Calculated properties

When molybdenum substituting for indium (Mo_In) in bixbyite In₂O₃ [Ia3̄] (charge +1, spin 1, on the In site with 6 O at a mean 2.19 Å, about C2 symmetry, nucleus: In with 6 O at 2.17 to 2.26 Å, 3.82 Å from the atom with the most spin, mean of 2 alike) is calculated with DD-PBE0 on HSE06 geometries (remark: the isotropic part lacks core polarization), the ¹¹⁵In isotropic hyperfine constant is 16.5 MHz and the axial hyperfine parameter b for indium-115 (with A∥ = a + 2b) is 0.72 MHz.